Simulation summary

- monoclinic ordered RuGe0.5Si0.5 in P21: DFT (PBEsol) (remark: without LO-TO splitting) top zone-centre optical mode 426 cm⁻¹
- orthorhombic NbSi6Ta2 in C222: PET-OMAD-S (machine-learned potential) (remark: without LO-TO splitting) top zone-centre optical mode 391 cm⁻¹
- tetragonal Fe2NiRu in P4/mmm: PET-OMat-S (machine-learned potential) (remark: without LO-TO splitting) top zone-centre optical mode 250 cm⁻¹
- tetragonal Ag2Y3 in P4/mbm: DFT (PBE) (remark: without LO-TO splitting) top zone-centre optical mode 139 cm⁻¹
- monoclinic PdPtTe4 in P21/c: PET-MAD-S 1.6+D3(BJ) (machine-learned potential) (remark: without LO-TO splitting) top zone-centre optical mode 154 cm⁻¹
- rhombohedral Fe3Mn in R-3m: MEAM (force field) (remark: without LO-TO splitting) top zone-centre optical mode 249 cm⁻¹
- WMoN2 in P3m1: DFT (PBE) (remark: without LO-TO splitting) top zone-centre optical mode 704 cm⁻¹
- monoclinic ordered Ta0.4Nb0.6N in C2: PET-OMat-S (machine-learned potential) (remark: without LO-TO splitting) top zone-centre optical mode 588 cm⁻¹
- monoclinic O4TiW in P21/c: PET-OMat-S (machine-learned potential) (remark: without LO-TO splitting) top zone-centre optical mode 766 cm⁻¹
- monoclinic Ag2Pt3 in C2/m: PET-MAD-S 1.6 (machine-learned potential) (remark: without LO-TO splitting) top zone-centre optical mode 185 cm⁻¹
- hexagonal Be2BrN2Y in P-6m2: DFT (PBE) (remark: without LO-TO splitting) top zone-centre optical mode 597 cm⁻¹
- hexagonal In2MgN4Ti in P-6m2: PET-OMat-S (machine-learned potential) (remark: without LO-TO splitting) top zone-centre optical mode 557 cm⁻¹
- MgCd3S2Te2 in R3m: DFT (PBEsol) (remark: without LO-TO splitting) top zone-centre optical mode 361 cm⁻¹
- triclinic Al4Mg in P-1: EAM (force field) (remark: doubtful; without LO-TO splitting) top zone-centre optical mode 323 cm⁻¹
- orthorhombic HfN3Zr2 in Pmmn: MACE-MPA-0 (machine-learned potential) (remark: without LO-TO splitting) top zone-centre optical mode 478 cm⁻¹
- rhombohedral CoCu in R-3m: PET-OMat-S (machine-learned potential) (remark: without LO-TO splitting) top zone-centre optical mode 270 cm⁻¹
- rhombohedral CdPbTe2 in R-3m: PET-OMat-S (machine-learned potential) (remark: without LO-TO splitting) top zone-centre optical mode 107 cm⁻¹
- rhombohedral SSb2Te2 in R3m: PBE+D3(BJ) (remark: without LO-TO splitting) top zone-centre optical mode 210 cm⁻¹
- tetragonal FeMnTiV in P4mm: DFT (PBEsol) (remark: without LO-TO splitting) top zone-centre optical mode 394 cm⁻¹
- orthorhombic PdSi2Ti in Pmc21: DFT (PBEsol) (remark: without LO-TO splitting) top zone-centre optical mode 425 cm⁻¹
- GeBiSbSe4 in R3m: DFT-LDA (remark: without LO-TO splitting) top zone-centre optical mode 209 cm⁻¹
- orthorhombic CoFePt2 in Pmmm: DFT (PBEsol) (remark: without LO-TO splitting) top zone-centre optical mode 238 cm⁻¹
- NiSnO2Cl2 in Pmm2: DFT-LDA (remark: without LO-TO splitting) top zone-centre optical mode 690 cm⁻¹
- Cu4Al3 in R-3m: EAM (force field) (remark: without LO-TO splitting) top zone-centre optical mode 290 cm⁻¹
- orthorhombic AsIn5NP3 in Imm2: DFT (PBEsol) (remark: without LO-TO splitting) top zone-centre optical mode 389 cm⁻¹
- orthorhombic GeNiPd in Pmn21: DFT (PBEsol) (remark: without LO-TO splitting) top zone-centre optical mode 260 cm⁻¹
- monoclinic As2Ga4PSb in Cm: PET-OMAD-S (machine-learned potential) (remark: without LO-TO splitting) top zone-centre optical mode 344 cm⁻¹
- Ga3AlN3P in Cm: PET-MAD-S 1.6 (machine-learned potential) (remark: without LO-TO splitting) top zone-centre optical mode 628 cm⁻¹
- BiSbI6 in P312: PET-MAD-S 1.6+D3(BJ) (machine-learned potential) (remark: without LO-TO splitting) top zone-centre optical mode 154 cm⁻¹
- In2CO in P3m1: SevenNet-l3i5 (machine-learned potential) (remark: without LO-TO splitting) top zone-centre optical mode 593 cm⁻¹
- cubic Fe3Sn in Fm-3m: DFT (PBEsol) (remark: without LO-TO splitting) top zone-centre optical mode 256 cm⁻¹
- trigonal CGeSi4 in P3m1: DFT (PBEsol) (remark: without LO-TO splitting) top zone-centre optical mode 728 cm⁻¹